Computed values

Formula, System, Theory, Remark, Result
"Si(100)-(2×1), with one OH and one H on each dimer, and every OH on the same side of the row", "surface O atom (bonded to H and Si, and to Al of the adsorbate; donating an H bond to O; level with the adsorbate-free surface's top heavy atom) beside intact adsorbed AlEt3, coverage 0.85 per nm²", HSE06 ΔSCF on r2SCAN+rVV10 geometries, "its lab check passed, but had no case like this", BE(O 1s) relative to E_vac of the surface prior to adsorption (single-line experimental calibration) 537.32 eV
α-cristobalite SiO2(101) with OSiMe3 and OH coverages of 2.4 and 2.4 nm⁻², "O atom (in O4Ru; bonded to Ru, and to Si of the surface) of reacted RuO4 (turned into CH3O4Ru (with CH3 from the slab, on Si)), surface coverage 0.61 nm⁻²", PBEsol ΔSCF on r2SCAN+rVV10 geometries, "its lab check passed, but had no case like this; one of several forms of this termination; other products may be lower", BE(O 1s) relative to E_vac of the surface prior to adsorption (single-line experimental calibration) 536.51 eV; O 1s core-level shift with respect to the substrate line -0.71 eV